First-principles data

barium selenide (P6_3/mmc) by r²SCAN+rVV10 => energy of formation -2.21 eV/atom; vs lab value: BaSe (cubic, Fm-3m): formation enthalpy -364 kJ/mol, or -1.89 eV/atom
CdMnV2O6 (Amm2) by r²SCAN+U => energy of formation -2.17 eV/atom
LuAlO3 (Imma) by r2SCAN => energy of formation -3.56 eV/atom
Sc2Br3 (C2/m) by r²SCAN+rVV10 => energy of formation -1.62 eV/atom
Ti4CoBi2 (I4/mcm) by PBE => energy of formation -0.33 eV/atom
Y2AsO2 (P-3m1) by r2SCAN => energy of formation -2.96 eV/atom
γ-iron orthosilicate (Fd-3m) by r²SCAN+U => energy of formation -2.19 eV/atom; vs lab value: formation enthalpy -351.9 kcal/mol (spinel)
TiTa2Ni2C3 (I4/mmm) by r2SCAN => energy of formation -0.56 eV/atom